First-principles data

PBEsol+DMFT gives C₄HfMoTi₂ (C2/m, No. 12) (-0.75% (001) biaxial strain) a max. long-lived d moment (PM state) of 0.099 μB, a largest equal-time local magnetic moment of any d shell of 1.726 μB and a mass enhancement factor of 1.065. PBEsol gives Al3Si5N9O (Pbcm) an effective mass of electrons of 0.33 m0. LDA gives InNiZn₂ (P6₃/mmc, No. 194) a near-Fermi-level density of states (DOS, window half-width ≈ 0.2 eV) of 0.292 states/eV per atom. SevenNet-0 (machine-learned potential) predicts that Fe2MnB2 (P4/mbm) (remark: doubtful: it relaxed to a cell whose proportions differ from the given one's by over 8%) has a formation energy from the elements of -0.3 eV per atom. r2SCAN predicts that Mn3NbZn8 (P3m1) (at 10 GPa) has a near-Fermi-level density of states (DOS, window half-width ≈ 0.4 eV) of 0.416 states/eV per atom, a spin polarisation in the vicinity of the Fermi level of -39.69 % and a highest spin magnetic moment among all atomic sites of 3.718 μB. PET-OMat-S (machine-learned potential) gives MnN (I4/mmm, No. 139) (+2% (001) biaxial strain) a volume per atom of 9 Å^3/atom. LDA gives InSbSeTe2 (R3m) (remark: doubtful: the gap is so narrow that the bands may be crossed or inverted) a computed smallest valence-to-conduction band gap at the same k-point of 0.248 eV. HSE06 predicts that Al₂As₅BGa₂ (Cm, No. 8) (ordering with Cm symmetry, 58% of pairs unlike) has a volume per atom of 21 Å^3/atom. PBEsol gives Br₄InNa₂Tl (P-1, No. 2) a mass density of 4.591 g/cm^3, an average nearest-neighbor distance of 3.074 Å, an a-axis length of 8.809 Å, a unit-cell parameter b of 8.877 Å and a cell length c of 8.883 Å. r2SCAN+D3(BJ) gives C₁₂H₂₄MnN₆O₂S₄ (P2₁/c, No. 14) a minimum optical phonon frequency ω_min at the Γ point (imaginary modes negative) of 40.66 cm^-1. LDA predicts that Ga₃Ir₂Pt (P4/mmm, No. 123) has a volume per atom of 14 Å^3/atom. PBEsol+U gives UGeO4 (I41/amd) a net magnetization of 0.3 Bohr magnetons per atom. rMGGAC gives Al₄Ga₂P₃Sb₃ (P-4m2, No. 115) a hole eff. mass (directional harmonic avg.) of 0.273 m0. PBEsol predicts that K2H4CoS2O10 (P-1) (remark: doubtful) has an effective mass of electrons of 6.35 m0. PET-OMat-S (machine-learned potential) predicts that Al₄Au₃GeLa₂ (P-4m2, No. 115) (-3% strain applied along the [100] axis) has a volume per atom of 21 Å^3/atom. PBEsol predicts that NiSc₃Zn₂ (P-3m1, No. 164) has a formation energy from the elements of -0.4 eV per atom. GLLB-SC predicts that zinc-blende InP (F-43m, No. 216) (+6.75% shear, axes [001] and [110]) has a computed bandgap of 1.0 eV. When unstrained InP (sphalerite, F-43m) is measured, the band gap is 1.35 eV (at Γ). r2SCAN gives AuPd₂Sr₄ (R-3m, No. 166) (ordering with R-3m symmetry, 100% of pairs unlike) a volume per atom of 30 Å^3/atom. r2SCAN predicts that AlEu₂Zn₇ (P-4m2, No. 115) (-1% strain applied along the [110] axis) has a net magnetization of 1.4 Bohr magnetons per atom. r2SCAN predicts that CdMnOS (P4/nmm, No. 129) (at the lattice parameters of CdCoOS) has a near-Fermi-level density of states (DOS, window half-width ≈ 0.2 eV) of 0.234 states/eV per atom, a spin polarisation in the vicinity of the Fermi level of 51.46 % and a highest spin magnetic moment among all atomic sites of 4.173 μB. r2SCAN predicts that KOH (R3m) (remark: doubtful: the cell is unstable against strain in DFT) has an elastic stiffness constant C11 of 38.83 GPa, an elastic stiffness constant C12 of 36.59 GPa, an elastic stiffness constant C13 of 17.85 GPa, an elastic stiffness constant C33 of 24.09 GPa and an elastic stiffness constant C44 of 19.32 GPa. HSE06 predicts that H₄I₃NSn (R3, No. 146) has a computed bandgap of 2.3 eV. HSE06+BSE predicts that CaO₂ (I4/mmm, No. 139) (at p = 4 GPa) has a binding energy of the lowest Q = 0 exciton of 1.694 eV and a refractive index at λ = 589 nm from the Bethe–Salpeter equation of 1.899. In the lab, CaO2 (tetragonal, I4/mmm) at ambient pressure shows a refractive index of 1.895 (at 589 nm). PBEsol predicts that Mg7Zn (P-6m2) (+1% uniaxial strain along [1-100]) has an a-axis length of 6.269 Å, a cell length c of 5.016 Å, a mass density of 2.305 g/cm^3, an average nearest-neighbor distance of 3.069 Å, a minimum first-shell distance around Mg of 3.041 Å and a maximum first-shell bond length around magnesium of 3.210 Å. r2SCAN gives CsPF4 (C2) a mass density of 3.219 g/cm^3, an average nearest-neighbor distance of 1.916 Å, an a-axis length of 8.654 Å, a unit-cell parameter b of 5.088 Å, a cell length c of 6.297 Å and an interaxial angle β in the conventional cell of 116.8 deg. SevenNet-0 (machine-learned potential) predicts that N₄Sc₂Zr₃ (P-3m1, No. 164) has a volume per atom of 13 Å^3/atom. PBEsol gives InIr₇ (Fm-3m, No. 225) an isotropic aggregate VP of 5.265 km s⁻¹, a transverse elastic wave velocity in the polycrystal of 2.937 km s⁻¹ and a ΘD (elastic) of 398.3 K. PBEsol gives Al₂S₅SeZn₃ (R3, No. 146) a photon energy at which the absorption coefficient reaches 10 μm⁻¹ of 3.497 eV, a reflectance R at λ = 589 nm of 21.27 %, a n at 589 nm of 2.712, an optical extinction coefficient at a wavelength of 589 nm of 0.000, a n at 193 nm of 2.443 and an optical extinction coefficient at a wavelength of 193 nm of 2.112. PBEsol predicts that CW₃ (Pnma, No. 62) has a volume per atom of 13 Å^3/atom. CAM-B3LYP predicts that MgV2O2F8 (C2/m) has a computed smallest valence-to-conduction band gap at the same k-point of 8.864 eV. HSE06@PBE gives ordered ZnS₀.₅Se₀.₅ (Cm, No. 8) (under uniaxial strain of +1% in the [100] direction, other dimensions fixed) a computed bandgap of 2.6 eV. PBEsol gives Nb (Im-3m, No. 229) (+5.4% shear, axes [110] and [001]) a computed bandgap of 0.0 eV. When unstrained Nb (Im-3m) is measured, the band gap is 0 eV (a metal, no gap).